Simulation summary

Within r²SCAN+rVV10, the (01-11) facet of SbTe2 (P-3m1, #164) is found to have a WF of 4.77 eV. Within r²SCAN+rVV10, the (001) facet of Ba3Ge (Cmcm, #63) is found to have a WF of 2.01 eV. The (10-13) facet of LiMoN2 (P6_3/mmc, #194) was studied in DFT-r2SCAN, where its WF equals 4.75 eV. Within DFT-r2SCAN, the (211) facet of Y3InN (Pm-3m, #221) is found to have a WF of 2.86 eV. Within DFT-r2SCAN, the (211) facet of CaCo2Zn2 (I4/mmm, #139) is found to have a WF of 3.26 eV. Within r²SCAN+D4, the (0001) facet of LiB (R-3m, #166) is found to have a WF of 2.22 eV. Within DFT-r2SCAN, the (010) facet of Y2NiS (Cmcm, #63) (NSP calculation) is found to have a WF of 2.80 eV. Within DFT-r2SCAN, the (10-10) facet of Mn3Pt (P6_3/mmc, #194) is found to have a WF of 4.26 eV. The (001) surface of CoCu6Ga3 (P4/mmm) was studied in DFT-r2SCAN, where its WF equals 4.58 eV. Within DFT-r2SCAN, the (01-14) facet of PdCu5Zn6 (P-3m1, #164) is found to have a WF of 4.75 eV. The (110) surface of UCo (I213) (no spin) was studied in DFT-r2SCAN, where its WF equals 3.37 eV. The (210) facet of NbW3 (Pm-3n, #223) was studied in DFT-r2SCAN, where its WF equals 4.23 eV. Within DFT-r2SCAN, the (111) surface of TaW2B (Cmcm) is found to have a WF of 4.75 eV. Within DFT-r2SCAN, the (401) facet of NbMo6N4 (C2/m, #12) is found to have a WF of 3.54 eV. The (221) facet of L12 ScIn3 was studied in DFT-r2SCAN, where its WF equals 4.00 eV. Within r²SCAN+rVV10, the (11-23) facet of Pb3SbTe2 (P-3m1, #164) is found to have a WF of 4.38 eV. Within DFT-r2SCAN, the (111) facet of MnNi2Pt (P4/mmm, #123) is found to have a WF of 4.72 eV. Within DFT-r2SCAN, the (211) facet of PbPt6O8 (Pm-3, #200) is found to have a WF of 5.17 eV. The (01-16) facet of La9BiP6S2 (P-3m1, #164) was studied in DFT-r2SCAN, where its WF equals 3.02 eV. Within DFT-r2SCAN, the (02-21) facet of SnGe (R-3m, #166) is found to have a WF of 4.59 eV. The (100) facet of TiNbO4 (I4_1md, #109) was studied in DFT-r2SCAN, where its WF equals 4.48 eV. The (0001) facet of Zr2CCl2 (P-3m1, #164) was studied in r²SCAN+D4, where its WF equals 4.26 eV. The (114) facet of Nb6IrSi (P-4m2, #115) was studied in DFT-r2SCAN, where its WF equals 3.93 eV. The (110) facet of KBaCu2Sb2 (P2_1/c, #14) was studied in r²SCAN+rVV10, where its WF equals 3.81 eV.